Compound  Symmetry  Method  Computed minimum direct energy gap [eV]  Computed band gap with SOC [eV]
Sr6Hf4Ti5O24  Cm  hybrid DFT (HSE06)  3.90  3.60